{"compound": "LaZn", "space_group": "Pm-3m", "method": "DFT (r2SCAN)", "remark": "without LO-TO splitting", "highest optical phonon frequency at Γ [cm-1]": 116}